DFT results

At the rev-vdW-DF2 level, Hf(CpH)(NH2) adsorbed on Hf/N-terminated HfN(100) shows a Hf-N bond length within the adsorbate of 2.18 Å.